Formula	Space group	Method	Remark	Formation energy [eV/atom]
HgSiN₂	No. 187	PET-MAD-S 1.6 (machine-learned potential)	doubtful: it includes the strain energy of another functional's geometry	1.2